Computed values

r2SCAN+U gives SnMo₅O₈ (P2₁/c) a shear modulus of 53 GPa and a Young's modulus of 132 GPa. r2SCAN+U predicts that CaTiO₃ (calcium titanate) (R3̄) has a density of 3.72 g/cm³ and an energy above competing phases of 46 meV/atom. In the lab, CaTiO3 (orthorhombic perovskite, Pnma) shows a density of 4.03 g/cm³ (from X-ray cell). r2SCAN meta-GGA gives Chevrel phase InMo₆Se₈ a shear modulus of 16 GPa and a Young's modulus of 42 GPa. r2SCAN+rVV10 gives the (11-20) surface of La6GaSi2 (P-62m) a surface energy of 1.03 J/m². HSE06 hybrid DFT predicts that Mg4ZnO5 (C2/m) has a theoretical band gap of 5.46 eV. the study of a defect (r2SCAN+rVV10, against HSE06's band edges, with one trapped carrier's self-interaction removed) predicts that Na_{Cd} in Mg₂Cd₂TeSe₃ (C2) has a defect's formation energy in mid-gap, under the growth that favours it of 0.71 eV and a defect's formation energy in mid-gap on its cheapest site, under the growth that favours it of 0.71 eV. HSE06 hybrid DFT gives ordered K₀.₅Na₀.₅Cl (R3̄m) a theoretical least direct gap of 6.38 eV. r2SCAN meta-GGA gives AgCuHgSnSe₄ (I4̄) a volume of 26.4 Å³ per atom. r2SCAN+rVV10 predicts that Tl₆SnBr₈ (0001) (R3̄) has a surface energy of 0.15 J/m². r2SCAN meta-GGA predicts that TbMo₂Al₄ (112) (I4/mmm) has a surface energy of 1.90 J/m². r2SCAN+rVV10 gives Ba₃O₂ (I4₁md) a formation energy of -2.18 eV per atom. HSE06 hybrid DFT predicts that MgSeO₄ (magnesium selenate) (Cmcm) has a theoretical band gap of 5.36 eV. r2SCAN meta-GGA predicts that the (11-20) surface of Ir2Al3 (P-3m1) has a surface energy of 1.78 J/m². DFT (PBEsol) predicts that Ga₂AsSe (110) (P4/mmm) has a work function of 4.53 eV. r2SCAN+rVV10 predicts that Sr₂Al₂O₅ (Ima2) has a theoretical band gap of 3.46 eV. r2SCAN meta-GGA gives Mn₉FeCo₈Al₁₈ (C2/m) (remark: the magnetic order is undecided) a largest atomic moment of 2.92 μB, a magnetisation of 0.57 T, a size of the spin polarisation at Fermi level of 11 % and a lead of parallel spins over the best other order of 28 meV per magnetic atom.